- carbon (Fd-3m), substitutional beryllium, charge -1, spin 1/2, about C3v symmetry, nucleus: Be with 4 C at 1.63 to 1.79 Å, part of the defect, 1.79 Å from the atom with the most spin: HSE ⁹Be hyperfine tensor principal value of least absolute size -5.57 MHz, principal hyperfine value of Be-9, middle in magnitude 5.88 MHz, principal ⁹Be hyperfine coupling largest in magnitude 5.88 MHz